First-principles data

MACE-MPA-0 (machine-learned potential) gives RbC (Immm) a formation energy per atom of 0.24 eV atom⁻¹. GGA-PBEsol gives CsZnP (P63/mmc) a formation energy per atom of -0.41 eV atom⁻¹. HSE predicts that Ag2CuAl (P2/m) has a formation energy per atom of -0.03 eV atom⁻¹. HSE predicts that Cu2ZnBr4 (P-42m) has a formation energy per atom of -0.79 eV atom⁻¹. r²SCAN+rVV10 predicts that CaIr3B (Pm-3m) (remark: doubtful: it includes the strain energy of another functional's geometry) has a formation energy per atom of -0.35 eV atom⁻¹. HSE06+D3(BJ) gives ReMo3S4Se2Te2 (P3m1) a formation energy per atom of -0.61 eV atom⁻¹. r²SCAN gives MgCd2S3 (Immm) a formation energy per atom of -1.05 eV atom⁻¹. r²SCAN gives ScCu4Sn (F-43m) a formation energy per atom of -0.21 eV atom⁻¹.